Calculated properties

We ran r2SCAN+rVV10//rev-vdW-DF2 on the reaction cyclo[C(CH2CH3)CH2CH2CH2CH2CH2]* → cyclo[C(CH2CH3)CH2CH2CH2CH2CH]* + H* on Mo(110) (remark: not checked against measurements) and found that its surface reaction energy ΔE, each adsorbate in its own cell is -0.85 eV.
When the reaction [C3H7O]* + Hf(NMe2)4 → NMe2* + [C3H7O]Hf(NMe2)3 (Hf(NMe2)4 = tetrakis(dimethylamido)hafnium) at a full inhibitor layer of isopropanol (bound by iPrOH → C3H7O* + ½ H2; 3.8 per nm²), less one molecule per cell, on pristine Ru(0001) (1.57 nm² supercell) is calculated with rev-vdW-DF2//r2SCAN+rVV10 (remark: not checked against measurements), the reaction energy with the products still adsorbed, referenced to the separated reactants is -0.31 eV and the overall reaction energy, separated reactants to separated products is 0.02 eV.